Computed values

Compound & Symmetry & Case & Functional & Result \\
\hline
ZrTaCSi & R3m, #160 & - & SevenNet-l3i5 (machine-learned potential) & lowest optical-branch frequency at the BZ center (negative for an imaginary mode) 126.3 1/cm \\
SnSiO$_{3}$ & Pm-3m, #221 & - & MACE-MPA-0 (machine-learned potential) & lowest optical-branch frequency at the BZ center (negative for an imaginary mode) -82.52 1/cm \\
GaBP2 & P3m1 & +1% biaxial strain in the (0001) plane & LDA & lowest optical-branch frequency at the BZ center (negative for an imaginary mode) 118.9 1/cm \\
Zn$_{4}$SnSe$_{5}$ & I4/mmm, #139 & - & PET-OMat-S (machine-learned potential) & lowest optical-branch frequency at the BZ center (negative for an imaginary mode) -83.89 1/cm \\
HfTe$_{2}$ & P-3m1, #164 & - & LDA & lowest optical-branch frequency at the BZ center (negative for an imaginary mode) 103.4 1/cm \\
MgZnO2 & Cm & +1.5% biaxial strain in the (001) plane & GGA-PBEsol & lowest optical-branch frequency at the BZ center (negative for an imaginary mode) 108.1 1/cm; average electronic part of the relative permittivity 3.771; isotropically averaged refractive index n(λ → ∞) 1.942 \\
cubic SrZrO$_{3}$ & - & at a pressure of 1.5 GPa & PET-MAD-S 1.6 (machine-learned potential) & lowest optical-branch frequency at the BZ center (negative for an imaginary mode) -69.09 1/cm \\
ScInN2 & R-3m & - & RPBE & lowest optical-branch frequency at the BZ center (negative for an imaginary mode) 118.9 1/cm \\
GaTe & - & nanosheet, using the GaSe cell parameters & GGA-PBE & lowest optical-branch frequency at the BZ center (negative for an imaginary mode) 41.85 1/cm \\
ZnSiN2 & P3m1 & +0.75% biaxial strain in the (0001) plane & GGA-PBEsol & lowest optical-branch frequency at the BZ center (negative for an imaginary mode) 170.0 1/cm \\
CoNiCu & Imm2 & - & SevenNet-l3i5 (machine-learned potential) & lowest optical-branch frequency at the BZ center (negative for an imaginary mode) 162.7 1/cm \\
InBAlN$_{3}$ & P2$_{1}$, #4 & - & GGA-PBEsol & lowest optical-branch frequency at the BZ center (negative for an imaginary mode) 140.9 1/cm \\
ZrSi$_{2}$N$_{4}$ & R3m, #160 & under biaxial strain of +3.6% in the (0001) plane, other dimensions fixed & GGA-PBEsol & lowest optical-branch frequency at the BZ center (negative for an imaginary mode) -110.6 1/cm; average electronic part of the relative permittivity 7.978; isotropically averaged refractive index n(λ → ∞) 2.825; birefringence (n$_{e}$ − n$_{o}$) 0.172 \\
Li$_{2}$Zn & P6/mmm, #191 & - & GGA-PBE & lowest optical-branch frequency at the BZ center (negative for an imaginary mode) -70.99 1/cm \\
Al$_{4}$Te$_{2}$SeS & P3m1, #156 & +3% isotropic strain within the (0001) plane & PBE+D3(BJ) & lowest optical-branch frequency at the BZ center (negative for an imaginary mode) 21.62 1/cm \\
IrP$_{4}$ & Immm, #71 & - & LDA & lowest optical-branch frequency at the BZ center (negative for an imaginary mode) 118.9 1/cm \\